Calculated properties

When Pt₃Pd₃GeSi₂ (P6̄2m) is calculated with PET-OMAD-S (machine-learned potential) (remark: without LO-TO splitting), the top zone-centre optical mode is 382 cm^-1.

When Au₂In₂SnSb (P4̄m2) is calculated with r²SCAN, the ρλ figure of merit for c-axis transport is 13.34 10⁻¹⁶ Ω m².

We ran r²SCAN on Zn₄InGaO₇ (P6₃/mmc) ((112̄0) biaxial strain, ε = -1.2%) (remark: without LO-TO splitting) and found that its top zone-centre optical mode is 653 cm^-1.

We ran HSE06 on InAl₂NAs₂ (Imm2) ((100) biaxial strain, ε = -1.5%) and found that its computed smallest direct gap is 1.025 eV, its E_strain is 5.373 meV atom⁻¹ and its direction-averaged in-plane stress σ_ip (positive for tension) is -2.945 GPa.

We ran rev-vdW-DF2 on SnBiO₂I (I4mm) and found that its conduction-band effective mass is 0.25 mₑ.

We ran GGA-PBEsol on wurtzite beryllium oxide (P6₃mc) ((112̄0) biaxial strain, ε = -0.75%) and found that its E_strain is 1.433 meV atom⁻¹ and its direction-averaged in-plane stress σ_ip (positive for tension) is -3.771 GPa.

We ran r²SCAN on D022 niobium trialuminide (I4/mmm) and found that its V/N is 15.7 Å³ per atom.

We ran BLYP on TaIrCu₄ (F4̄3m) and found that its heat of formation is -0.13 eV atom⁻¹.

When KTiF₂Cl₂ (P4/mmm) is calculated with r²SCAN, the heat of formation is -2.81 eV atom⁻¹.

When Y₂AgCu (P4/mmm) is calculated with N12, the heat of formation is -0.19 eV atom⁻¹.

When strontium hexafluorosilicate (Fm3̄m) is calculated with r²SCAN, the V/N is 17.3 Å³ per atom.

We ran GGA-PBEsol on wurtzite aluminum phosphide (P6₃mc) (at 2 gigapascals) and found that its computed smallest direct gap is 2.385 eV. In experiments on AlP (zincblende, F-43m) at ambient pressure, the smallest direct gap is 3.63 eV (4 K, optical).

When Al₅P₂Sb₃ (Imm2) is calculated with PET-MAD-S 1.6 (machine-learned potential), the θ_D^el is 345.4 K.

When Ir2Zn3 (P-3m1) is calculated with PET-OMat-S (machine-learned potential), the c44 is 26.73 GPa, the Poisson's ratio (Voigt–Reuss–Hill average) is 0.359, the polycrystalline longitudinal elastic wave velocity v_l is 4.065 km/s, the aggregate shear-wave velocity V_S is 1.905 km/s and the θ_D^el is 252.3 K.

We ran GGA-PBEsol on MgAs₂ (I4₁22) ([110]–[001] shear strain: +3.6%) and found that its E_strain is 2.149 meV atom⁻¹ and its shearing stress is 0.811 GPa.

We ran TM on Sc₃MnPb₂ (P3̄m1) and found that its magnetic moment is 0.38 μB per atom.

We ran GGA-PBEsol on NaPdO6Br (P312) and found that its Voigt–Reuss–Hill shear modulus is 34.21 GPa, its VRH-averaged elastic modulus E is 87.15 GPa, its c11 is 214.4 GPa, its c12 is 93.30 GPa and its c13 is 22.28 GPa.

We ran rVV10 on AsOF (Pna21) (+3% uniaxial strain along [001]) (remark: doubtful: it relaxed to a cell whose proportions differ from the given one's by over 8%; without LO-TO splitting) and found that its top zone-centre optical mode is 728 cm^-1.

When Ge₂Bi₂S₅ (P3̄m1) is calculated with HSE06 (remark: doubtful), the harmonic mean of the directional hole effective masses is 0.378 mₑ.

When Li₄NCl (R3̄m) ((0001) biaxial strain, ε = +0.5%) is calculated with LDA (remark: doubtful), the harmonic mean of the directional hole effective masses is 0.960 mₑ.

When Hf3Nb3Au2 (R32) is calculated with r²SCAN, the electronic DOS in a window of about ±0.4 eV centered on the Fermi energy is 0.644 states/eV per atom, the highest zone-center phonon frequency of the computed cell is 271.4 cm^-1 and the ΔE_mix vs. Pm3̄n Nb₃Au and Pm3̄n Hf₃Au is -55.29 meV atom⁻¹.

When AgCdSbO₄ (I4̄) is calculated with r²SCAN, the conduction-band effective mass is 0.27 mₑ.

We ran MGGAC on InHAt₂ (P6₃/mmc) and found that its electronic DOS in a window of about ±0.2 eV centered on the Fermi energy is 0.638 states/eV per atom.

When Pd2InAl2 (C2/m) is calculated with GGA-PBEsol, the V/N is 17.2 Å³ per atom.

We ran MS0 on MgTi₂C (R3̄m) and found that its V/N is 15.4 Å³ per atom.

When CsRbH₄As₂ (Pm) is calculated with GGA-PBEsol, the V/N is 25.3 Å³ per atom.

When Al₂Ir (Pmmm) is calculated with LDA, the heat of formation is -0.62 eV atom⁻¹.

We ran r²SCAN on LaZrCu₂Ga₂ (P6̄m2) and found that its electronic DOS in a window of about ±0.2 eV centered on the Fermi energy is 0.917 states/eV per atom, its ħω_p (directional average) is 2.623 eV, its intraband plasma energy for polarisation parallel to the basal plane is 2.881 eV, its orientation-averaged ρλ product is 18.38 10⁻¹⁶ Ω m², its ρλ perpendicular to the c-axis is 17.21 10⁻¹⁶ Ω m² and its ρλ figure of merit for c-axis transport is 21.25 10⁻¹⁶ Ω m².

When Zn₇S₃Te₄ (Imm2) ([001]–[100] shear strain: +4.5%) is calculated with GGA-PBEsol, the E_strain is 5.532 meV atom⁻¹ and the shearing stress is 1.648 GPa.

We ran PET-OMAD-S (machine-learned potential) on AgCu₅ (P4/mmm) (-1.5% uniaxial strain parallel to [110]) and found that its lowest optical phonon frequency at Γ (imaginary shown as negative) is 77.27 cm^-1.

When Zr2GeTiO8 (I-4) is calculated with r²SCAN, the theoretical density is 5.617 g cm⁻³, the mean NN distance is 1.865 Å, the a is 4.920 Å, the c is 10.52 Å and the mean Ti-site bond distance (CN = 4) is 1.850 Å.

We ran rMS-RPBEl on Sc₃S (Cmcm) (remark: doubtful: it includes the strain energy of another functional's geometry) and found that its heat of formation is -0.85 eV atom⁻¹.